Simulation summary

Hg2O (space group No. 2), temperature: 600, doping: 20 by a constant relaxation time in r²SCAN with spin-orbit coupling => Seebeck coefficient at 600 K and an electron concentration of 10²⁰ cm⁻³ in the constant relaxation time approximation -134 uV/K, p-type Seebeck coefficient S (CRTA, p = 10²⁰ cm⁻³, T = 600 K) 330 uV/K
CdI2-type SnSe2 by a constant relaxation time in r²SCAN with spin-orbit coupling => Seebeck coefficient at 600 K and an electron concentration of 10²⁰ cm⁻³ in the constant relaxation time approximation -227 uV/K, p-type Seebeck coefficient S (CRTA, p = 10²⁰ cm⁻³, T = 600 K) 338 uV/K